Computed values

## MnCo3As4 in No. 10
DFT-r2SCAN results
formation energy per atom: -0.22 eV atom⁻¹

## Zr2Pd2Bi in No. 127
DFT-r2SCAN results
volume-normalized absorption cross section of a small nanosphere in water (400–700 nm): 12 μm²/μm³
volume-normalized absorption cross section of a small nanosphere in water (700–1350 nm): 4.1 μm²/μm³

## ScMnFeC2 in I-4m2
DFT-r2SCAN results
per-atom electron population of the occupied Sc(3d) states: 1.8
occupied Sc 3d band center relative to the Fermi level: -3.10 eV
per-atom electron population of the occupied Mn(3d) states: 5.7
occupied Mn 3d band center relative to the Fermi level: -3.19 eV
per-atom electron population of the occupied Fe(3d) states: 6.8
occupied Fe 3d band center relative to the Fermi level: -2.78 eV

## LiMgHgBi in No. 216
DFT-r2SCAN results
C11: 88.7 GPa
C12: 15.9 GPa
C44: 14.8 GPa

## Rb3UI2Cl6 in No. 12
r2SCAN+U results
shortest U–Cl distance: 2.52 Å
shortest Rb–Cl distance: 3.38 Å
shortest Rb–I distance: 3.55 Å

## NaSr2PuO6 in P21/c
DFT-r2SCAN results
Pu-site μ_spin magnitude (incl. SOC): 1.07 μB
total spin moment (SOC included): 0.97 μB per formula unit

## Ti2CuN in Cmcm
DFT-r2SCAN results
unscreened Drude ħω_p: 3.28 eV
minimum Drude plasma frequency over polarization directions: 2.66 eV
lowest-energy plasmon: 14.80 eV
−ε_1/ε_2 at 633 nm: 0.02
solar absorptance of an opaque sample: 43 %
VLT (10 nm film): 25 %

## NaHg6In in No. 65
DFT-r2SCAN results
width of the hyperbolic frequency range: 0.00 eV
interband ε_2 averaged over 800–2500 nm: 37

## Cs2NbI4Br2 in No. 139
r2SCAN+rVV10 results
hole eff. mass (ab plane): 4.9 m_e
m_h* (∥ c): 20 m_e

## SrMg2Sb2 in No. 164
DFT-HSE06 results
theoretical direct band gap: 2.20 eV
theoretical band gap in the presence of spin-orbit coupling: 1.27 eV
theoretical spin-orbit-corrected direct band-gap energy: 1.98 eV

## NaCeAgSe3 in No. 11
DFT-HSE06 results
theoretical direct band gap: 1.09 eV
theoretical band gap in the presence of spin-orbit coupling: 0.86 eV
theoretical spin-orbit-corrected direct band-gap energy: 0.96 eV

## PbBi4S7 in Cm
r2SCAN shifted to the HSE06 gap + SOC results
RI (long-wavelength limit): 3.82
electronic part of the relative permittivity (ε_el): 14.6
refractive index at 589 nm: 4.59
Δn (long-wavelength limit): 0.527
double refraction for 589 nm light: 0.783
direct optical absorption onset E_onset at 1 μm⁻¹: 1.02 eV